Q: What does PBEsol give for trigonal Li2BaO2 in P-3m1, No. 164?
A: The elastic stiffness constant C33 is 168.2 GPa, the elastic stiffness constant C44 is 40.64 GPa and the longitudinal wave speed c_L in a polycrystal is 4.764 km/s.

Task: estimate the PBEsol result for tetragonal LaY4 in I4/m, No. 87.
Answer: elastic stiffness constant C33 57.29 GPa, elastic stiffness constant C44 33.70 GPa, isotropically averaged Drude plasma energy 3.267 eV, in-plane Drude plasma frequency 2.938 eV, Drude plasma energy ħω_p along the c axis 3.841 eV and orientationally averaged ρλ figure of merit 14.35 10⁻¹⁶ Ω m²

Q: What does PBEsol give for trigonal HfVInN in P-3m1, No. 164?
A: The elastic stiffness constant C33 is 259.4 GPa, the elastic stiffness constant C44 is 94.39 GPa, the Poisson's ratio (Voigt–Reuss–Hill average) is 0.270, the longitudinal wave speed c_L in a polycrystal is 5.155 km/s, the S-wave velocity of the polycrystalline material is 2.894 km/s and the Debye temperature from elastic constants is 391.2 K.

Task: estimate the PBEsol result for Pb4GeTe5 in I4/mmm.
Answer: elastic stiffness constant C33 130.6 GPa, elastic stiffness constant C44 15.08 GPa, Poisson's ratio (Voigt–Reuss–Hill average) 0.241, longitudinal wave speed c_L in a polycrystal 3.235 km/s, S-wave velocity of the polycrystalline material 1.889 km/s and Debye temperature from elastic constants 196.5 K

Task: estimate the PBEsol result for tetragonal Hf4GeSi in I422, No. 97.
Answer: elastic stiffness constant C33 265.4 GPa, elastic stiffness constant C44 122.2 GPa, isotropically averaged Drude plasma energy 3.661 eV, in-plane Drude plasma frequency 2.853 eV, Drude plasma energy ħω_p along the c axis 4.892 eV and orientationally averaged ρλ figure of merit 18.21 10⁻¹⁶ Ω m²

Q: What does r²SCAN give for trigonal InBPAs in P3m1, No. 156?
A: The elastic stiffness constant C33 is 247.3 GPa, the elastic stiffness constant C44 is 42.57 GPa, the Poisson's ratio (Voigt–Reuss–Hill average) is 0.245, the Vickers hardness H_V from an empirical formula is 7.749 GPa, the longitudinal wave speed c_L in a polycrystal is 5.543 km/s and the S-wave velocity of the polycrystalline material is 3.220 km/s.

Task: estimate the PBEsol result for rhombohedral Y6NbS12 in R-3, No. 148.
Answer: elastic stiffness constant C33 104.5 GPa, elastic stiffness constant C44 13.11 GPa, Poisson's ratio (Voigt–Reuss–Hill average) 0.415, longitudinal wave speed c_L in a polycrystal 4.719 km/s, S-wave velocity of the polycrystalline material 1.802 km/s and Debye temperature from elastic constants 215.4 K

Task: estimate the PBEsol result for trigonal Pb4Cd2Se5Te in P-3m1, No. 164.
Answer: elastic stiffness constant C33 81.88 GPa, elastic stiffness constant C44 35.43 GPa, Poisson's ratio (Voigt–Reuss–Hill average) 0.299, longitudinal wave speed c_L in a polycrystal 3.380 km/s, S-wave velocity of the polycrystalline material 1.810 km/s and Debye temperature from elastic constants 200.6 K